First-principles data

triclinic C$_{28}$H$_{14}$F$_{10}$N$_{4}$ (P$\bar{1}$, No. 2)
functional: r2SCAN+rVV10
formation energy: -0.3 eV per atom

monoclinic KSbBr$_{4}$ (C2/c, No. 15)
functional: r2SCAN+rVV10
electron density of states mass: 6.2 m_e
effective density of conduction states at 300 K: 3.9e+20 per cm³
distance to the next conduction band: 0.00 eV
hole mass: 3.0 m_e
hole density of states mass: 5.1 m_e
effective density of valence states at 300 K: 2.9e+20 per cm³

orthorhombic MnBeTlS$_{3}$ (Cmcm, No. 63)
functional: r²SCAN
nearest neighbours (Be–S): 2.12 Å
nearest neighbours (Mn–S): 2.39 Å
nearest neighbours (Tl–S): 3.10 Å

monoclinic Rb$_{2}$MoO$_{8}$ (P2$_{1}$/c, No. 14)
functional: r²SCAN
mean Bader basin volume (Rb): 25.9 Å³
mean Bader basin volume (Mo): 8.5 Å³
mean Bader basin volume (O): 14.6 Å³

cubic AlV$_{3}$H$_{3}$ (Pm$\bar{3}$n, No. 223)
functional: r²SCAN
permittivity at 633 nm (ε1): 5.2
permittivity at 633 nm (ε2): 35

tetragonal HgTl$_{2}$GeSe$_{4}$ (I$\bar{4}$2m, No. 121)
functional: r2SCAN+rVV10
hole mass (in the ab plane): 0.45 m_e
hole mass (along c): 2.3 m_e

rhombohedral ZrP$_{2}$Se$_{6}$ (R3, No. 146)
functional: r2SCAN+rVV10 shifted to the HSE06 gap
computed onset above band gap: 0.05 eV
onset of direct absorption at 10 per μm: 2.67 eV
direct absorption at 589 nm: 0.00 per μm
efficiency of an ideal solar cell 0.5 μm thick by direct absorption: 15.5 %

cubic SnP$_{2}$ (Pa$\bar{3}$, No. 205)
functional: r²SCAN
nearest neighbours (P–P): 2.14 Å
nearest neighbours (Sn–P): 2.69 Å

NbNi4B2 (Cmmm)
functional: r²SCAN
unscreened plasma energy of free electrons: 4.98 eV
least unscreened plasma energy over polarisations: 4.83 eV
lowest plasmon: 19.80 eV
plasmonic quality −ε1/ε2 at 633 nm: 0.33
sunlight absorbed by an opaque piece: 33 %
daylight through a 10 nm film: 21 %

CaThBr6 (Pmma)
functional: r2SCAN+rVV10 shifted to the HSE06 gap
onset of direct absorption at 1 per μm: 3.80 eV
computed onset above band gap: 0.51 eV
onset of direct absorption at 10 per μm: 4.11 eV
direct absorption at 589 nm: 0.00 per μm
efficiency of an ideal solar cell 0.5 μm thick by direct absorption: 0.4 %

monoclinic Bi$_{4}$PbS$_{7}$ (Cm, No. 8)
functional: r2SCAN+rVV10
distance to the next valence band: 0.22 eV

tetragonal BiEuRb (P4/nmm, No. 129)
functional: r2SCAN+rVV10 shifted to the HSE06 gap
refractive index at 589 nm (across c): 2.65
refractive index at 589 nm (along c): 2.68

BaTiP2S8 (P-3)
functional: r²SCAN
bulk modulus: 36 GPa

monoclinic Zn$_{2}$Y$_{8}$S (C2/m, No. 12)
functional: r²SCAN
states at the Fermi level: 0.55 per eV per atom

triclinic NpHg$_{2}$Br$_{4}$ (P$\bar{1}$, No. 2)
functional: r2SCAN+U
electrons per atom (filled shells, Hg 5d): 10
band centre from the valence band top (filled shells, Hg 5d): -5.85 eV
electrons per atom (filled shells, Np 6d): 1.7
electrons per atom (filled shells, Np 5f): 4.2
band centre from the valence band top (filled shells, Np 5f): -0.49 eV
electrons per atom (filled shells, Br 4p): 5.4

rhombohedral MnMgK$_{2}$Cl$_{6}$ (R$\bar{3}$m, No. 166)
functional: r2SCAN+U+rVV10
hole mass (in the ab plane): 2.1 m_e

trigonal Ni$_{6}$Zr$_{2}$Ge (P$\bar{3}$m1, No. 164)
functional: r²SCAN
states at the Fermi level per eV per atom of its element (Zr 4d): 0.61
states at the Fermi level per eV per atom of its element (Ni 3d): 0.61
states at the Fermi level per eV per atom of its element (Ge 4s): 0.038
states at the Fermi level per eV per atom of its element (Ge 4p): 0.40

orthorhombic In$_{2}$Ti$_{3}$Mg$_{3}$ (Amm2, No. 38)
functional: r²SCAN
net magnetic moment: 0.5 μB per atom

orthorhombic RhNi$_{2}$ (Cmcm, No. 63)
functional: r²SCAN
bulk modulus: 228 GPa

rhombohedral AlB (R3m, No. 160)
functional: r²SCAN
volume: 11 Å³ per atom

monoclinic LiGeVTe$_{3}$ (P2$_{1}$/m, No. 11)
functional: HSE
computed least direct gap: 0.58 eV
computed band gap with spin-orbit coupling: 0.43 eV

tetragonal AlPdHf$_{2}$ (P4/nmm, No. 129)
functional: r²SCAN
colour CIELAB (L*): 77
colour CIELAB (a*): -2
colour CIELAB (b*): 9
colour CIELAB (C*): 9

UVN2 (Pnma)
functional: r²SCAN
states at Fermi level with spin-orbit coupling: 0.40 per eV per atom

rhombohedral Ni$_{2}$SbSe$_{3}$ (R$\bar{3}$m, No. 166)
functional: r2SCAN+rVV10
interband ε2 (0.5 eV): 79
interband ε2 (0.75 eV): 54
interband ε2 (1 eV): 33
interband ε2 (1.25 eV): 31
interband ε2 (1.5 eV): 27
interband ε2 (2 eV): 17

tetragonal CuTaTi$_{2}$ (P4/mmm, No. 123)
functional: r²SCAN
field gradient Vzz (Ti): -0.58 ×10²¹ V/m²
field gradient's asymmetry (Ti): 0.00
quadrupole coupling size (Ti): 3.45 MHz
highest NQR line (Ti): 0.739 MHz
field gradient Vzz (Ta): -9.39 ×10²¹ V/m²
field gradient's asymmetry (Ta): 0.00

triclinic Sr$_{2}$NpO$_{6}$H (P1, No. 1)
functional: r²SCAN
mean Bader basin volume (Sr): 17.4 Å³
mean Bader basin volume (Np): 13.6 Å³
mean Bader basin volume (O): 16.2 Å³
mean Bader basin volume (H): 1.9 Å³

monoclinic C$_{15}$H$_{13}$BrN$_{2}$O (P2$_{1}$, No. 4)
functional: r2SCAN+rVV10
volume: 10 Å³ per atom

tetragonal Ga$_{2}$CoFe (P4/mmm, No. 123)
functional: r²SCAN
field gradient Vzz (Ga): -2.71 ×10²¹ V/m²
field gradient's asymmetry (Ga): 0.00
quadrupole coupling size (Ga): 11.2 MHz
highest NQR line (Ga): 5.60 MHz

monoclinic WCoSrO$_{6}$ (C2, No. 5)
functional: r2SCAN+U
sizes of spin moments (with spin-orbit coupling, Co): 0.97 μB

orthorhombic PdUGe (Pnma, No. 62)
functional: r²SCAN
sizes of spin moments (with spin-orbit coupling, U): 2.20 μB

orthorhombic InAuTe$_{2}$ (Pccm, No. 49)
functional: r2SCAN+rVV10
electron mass (along c): 0.21 m_e
electron mass (along b): 0.26 m_e
electron mass (along a): 0.34 m_e

tetragonal W$_{4}$LaNa$_{5}$O$_{16}$ (I4$_{1}$/a, No. 88)
functional: r²SCAN
energy above hull: 8 meV/atom
cohesive energy: 5.85 eV/atom
density: 5.34 g/cm³
formation energy with spin-orbit coupling: -2.513 eV/atom